B4As2BiSb [P-42m]
functional: PET-OMat-S (machine-learned potential)
energy relative to the composition-weighted average of B2AsSb and B2AsBi in their P-4m2 forms: 2.310 meV atom⁻¹